DFT results

* single Co atom adsorbed on Rh(111) at a biaxial strain of −3%: r2SCAN+rVV10 (remark: not checked against measurements; the slab's magnetism may be an artefact) hopping diffusion barrier in the easiest direction 0.114 eV
* single W adatom on the Ru_0.75Zn_0.25 top layer of Ru(0001): RPBE (remark: not checked against measurements; the added element's arrangement is assumed) hopping diffusion barrier in the easiest direction 1.752 eV
* a single Co adatom on Cu(111) with a quarter monolayer of N: RPBE (remark: not checked against measurements; the adatom is metastable, as it's lower once it enters or rearranges the surface; it may sink or react before it hops; functionals disagree on its spin; the added element's arrangement is assumed) hopping diffusion barrier in the easiest direction 0.847 eV
* single W atom adsorbed on a pseudomorphic Rh bilayer on Ir(111): RPBE (remark: not checked against measurements; the added element's arrangement is assumed) hopping diffusion barrier in the easiest direction 0.499 eV
* single Nb adatom on TiN(111) with 1 ML of O occupying the sites of the next N layer: rev-vdW-DF2 (remark: the same calculation in r2SCAN+rVV10 missed its lab check on barriers; an idealized termination) hopping diffusion barrier in the easiest direction 1.609 eV
* single W adatom on the Al_0.75Sn_0.25 top layer of Al(111): RPBE (remark: not checked against measurements; the adatom is metastable, as it's lower once it enters or rearranges the surface; it may sink or react before it hops; the adatom is partly embedded, or the surface buckles under it; the added element's arrangement is assumed) hopping diffusion barrier in the easiest direction 1.386 eV, barrier for exchange with a surface atom 0.437 eV
* individual C atom on the (211) surface of W: PBEsol (remark: the same calculation in r2SCAN+rVV10 missed its lab check on barriers) hopping diffusion barrier in the easiest direction 0.934 eV, hopping diffusion barrier in the second easiest direction 1.090 eV
* single Cu atom adsorbed on Ti(0001) at a biaxial strain of −3%: RPBE (remark: not checked against measurements; the clean slab's structure differs between functionals) hopping diffusion barrier in the easiest direction 0.003 eV
* isolated Ni adatom on Ag(111) under 1.5% biaxial tensile strain: r2SCAN+rVV10 (remark: not checked against measurements) hopping diffusion barrier in the easiest direction 0.075 eV
* lone Pt adatom on Pt(111) capped with one pseudomorphic Cu monolayer: PBEsol (remark: not checked against measurements; the added element's arrangement is assumed) hopping diffusion barrier in the easiest direction 0.126 eV, barrier for exchange with a surface atom 0.172 eV